First-principles data

At the r2SCAN level, BaIn(AsO4)2 (C2/m) shows a formation energy from the elements of -1.74 eV per atom.
According to r2SCAN+rVV10, BiInTeS<sub>2</sub> (P2<sub>1</sub>/m) has a formation energy from the elements of -0.45 eV per atom.
At the r2SCAN+rVV10 level, KZnAsCl<sub>6</sub> (P312) shows a formation energy from the elements of -1.34 eV per atom.
At the r2SCAN level, CuZnGa<sub>3</sub> (C2/m) shows a formation energy from the elements of 0.04 eV per atom.